Crystal & Symmetry & Theory & Calculated direct band gap [eV] \\
\hline
Hg2Zn3Se4Te & Imm2 & HSE06 hybrid DFT & 0.663 \\